Calculated properties

Compound	Symmetry	System	Method	Remark	Result
amorphous oxide of Ga and Zn in the atomic ratio 1:1	-	O atom (bonded to 2 Ga and 1 Zn; 2.79 Å from the defect) at an O vacancy (charge 0; the missing O was bonded to 2 Ga and 1 Zn; nearest metals Ga at 1.2 Å, Ga at 1.6 Å, Zn at 2.1 Å, Zn at 2.8 Å and Ga at 3.2 Å)	r2SCAN meta-GGA	such values missed their lab check; a learned potential made the glass	¹⁷O quadrupolar coupling constant C_Q 4.39 MHz; asymmetry parameter of the nuclear quadrupole interaction 0.60
α-In$_{2}$Se$_{3}$-type In$_{2}$S$_{3}$ bilayer with the fourfold sides facing outward, sliding AbBcA BaCcB → AbBcA CbAaC	-	anion sites in capitals, lowest plane first, at a biaxial strain of +2%	optB86b-vdW	not checked against measurements	γ$_{DW}$ (shear, Frenkel-Kontorova) 0.730 eV/nm; tensile domain wall energy (Frenkel-Kontorova model) 1.323 eV/nm; width of a tensile domain wall in the Frenkel–Kontorova model 5.36 nm
cubic zirconium(IV) carbide	#225	silver diffusing by the vacancy mechanism, substitutional on the C site, paired with V_C	r2SCAN meta-GGA	this method missed its lab check	diffusion activation energy at constant vacancy concentration 3.29 eV
Zn2SnO4 (P4122) with Mo on 3.12% of the Zn sites (7.7×10²⁰ cm⁻³)	-	periodic array of neutral dopants, site beside 6 O, at the undoped r2SCAN lattice, no spin-orbit coupling	r2SCAN meta-GGA	not checked against measurements	rms electron–impurity matrix element times supercell volume at momentum transfer 0.63 Å⁻¹, 1.11 eV from the band edge 16 eV Å³
HNMe2 adsorbed on Si(111), with one OH on each top Si atom	-	non-dissociative adsorption, θ = 0.87 nm⁻²	r2SCAN+rVV10	an idealized termination	E$_{def}$,surf 0.33 eV; adsorbate preparation energy 0.01 eV; interaction energy of adsorbate and substrate frozen in their adsorbed geometries -1.20 eV; non-local van der Waals contribution to the adsorption energy -0.21 eV
loss of one F atom from adsorbed PF$_{2}$ to the surface, forming PF* and F*, on Al-terminated NiAl(100)	-	-	harmonic transition-state theory on rev-vdW-DF2	this method missed its lab check on barriers; an adsorbate has partly split; further bonds break past the saddle	log10 of the forward rate coefficient in s⁻¹ at 200 °C 12.7; log10 of the forward rate coefficient in s⁻¹ at 300 °C 12.8; log10 of the forward rate coefficient in s⁻¹ at 400 °C 12.8
pristine anatase TiO$_{2}$(001)	-	etch step ClF3(g) → ClF (near the surface, with no covalent bond to it) + 2 F (each on 1 Ti), with the surface's O-O formed, and Ti-O parted (ClF3 breaking its Cl-F bond), A = 1.28 nm² per surface cell	r2SCAN+rVV10	not checked against measurements; no saddle was found; the surface is metastable, as it has a lower form	E$_{a}$ from the initial state of the path 0.00 eV
amorphous In-Ga-Zn-O (In:Ga:Zn = 1:2:1)	-	Zn atom (bonded to 4 O; 3.47 Å from the defect) at interstitial H (charge -1; as a hydroxyl; nearest metals Ga at 2.5 Å, Ga at 2.5 Å, Ga at 2.8 Å, In at 2.8 Å and In at 3.0 Å)	HSE06 on r2SCAN geometries	such values missed their lab check; a learned potential made the glass; it may ionize in a larger cell; metals trap two of the electrons, and in HSE06 such forms are almost never as stable as charge +1; includes a lasting rearrangement of the glass; the sign means little, as η is near 1	⁶⁷Zn quadrupole coupling constant (C_Q) -28.0 MHz
wz-ZnO with Hf and compensating vacancies on 4.17% and 4.17% of the cation lattice sites, respectively	-	unstressed, one Zn$_{44}$Hf$_{2}$O$_{48}$ SQS, uniform polarity inversion across the flat-layer hexagonal state	r2SCAN+rVV10	-	V$_{TS}$ per cation 22.65 Å^3; c/a at the transition state 1.311; calculated band gap E$_{g}$ (at the transition state) 1.33 eV
amorphous oxide of In and Zn in the atomic ratio 5:1	-	In atom (bonded to 5 O; 3.43 Å from the defect) at an O vacancy holding one H (charge +1; as H on metal; the missing O was bonded to 4 In; nearest metals In at 2.0 Å, In at 2.4 Å, In at 2.4 Å, In at 2.9 Å and In at 3.4 Å)	r2SCAN meta-GGA	not checked against measurements; a learned potential made the glass; without the cell's charged background, about 0.2 eV higher per unit of positive charge; with the core hole its sign may differ	initial-state chemical shift of the In 1s binding energy from its mean in the defect-free film 0.11 eV; initial-state In 1s core-level binding energy shift relative to the same atom in the defect-free structure 0.15 eV
zinc monoxide	-	complex of a silver dopant on a zinc site and lithium in an interstitial position, charge +1, spin 1/2, about Cs symmetry, nucleus: O with 4 Zn at 1.94 to 1.98 Å, 4.55 Å from the atom with the most spin	r2SCAN on HSE06 geometries	in a test radical the isotropic part was over 25% off the all-electron value	¹⁷O A$_{iso}$ -2.83 MHz; anisotropic part b of the ¹⁷O hyperfine interaction (A∥ = a$_{iso}$ + 2b) -2.79 MHz
cubic Al$_{8}$SbAs$_{7}$	#216	tellurium dopant on an arsenic site, ordered-alloy host, Wyckoff position 24g, coordinated by 4 Al atoms (mean bond length 2.47 Å)	HSE06 hybrid DFT	a further charge may be stable; this method missed its lab check	most positive thermodynamically stable charge state 1 e; lowest stable defect charge state 0.00 e
Al on Hf's site near the interface of amorphous HfO2 on amorphous Al2O3	-	1.1 Å into the amorphous HfO2 from interface 2, at a site bonded to 6 O	HISS	one site in one model; a metastable level in HSE06; includes a wider rearrangement of the stack; involves a charge at which the stack's own anions bond to each other; not converged with the cell's size; the same calculation in HSE06 missed its lab check	+1/0 trap level above the valence band edge of amorphous HfO$_{2}$ 1.71 eV
SiH$_{3}$CH$_{3}$* on Si-terminated NiSi$_{2}$(111) precovered by CO* at 7.8 nm⁻²	-	lateral cell area: 1.15 nm²	r2SCAN+rVV10//rev-vdW-DF2	the same calculation in rev-vdW-DF2 missed its lab check on clean surfaces; an adsorbed state may be short-lived; the layer has a lower arrangement that the search missed; the layer is metastable	binding energy to the surface (negative if bound) -0.38 eV; adsorption energy relative to that on the clean surface (positive = destabilized) -0.11 eV
thermal ALD of Ru on Ru(10-11) from Ru(C2H5)Cp(CO)2, then O3, then H2	-	doses: 10 Pa for 2 s then 100 Pa for 10 s then 100 Pa for 10 s, with 5 s purges	a mean-field microkinetic model on rev-vdW-DF2 (worse than guessing on published processes)	this model missed its lab check; the model has no sink for the precursor's carbon, so any that stays limits growth; saturation is unsure, as dense layers rebuild the surface; no growth of Ru, with solid C favoured; that may be false, as this functional puts deposition too far uphill	net Ru GPC at 100 °C 0.00 atoms/nm²
isolated Si adatom on Zr(0001)	-	-	transition-state theory on r2SCAN+rVV10 with PBEsol's prefactor	this method missed its lab check on barriers; the slab's magnetism may be an artefact	per-path rate constant for hopping in the lowest-barrier direction at 25 °C 2.1e+11 s⁻¹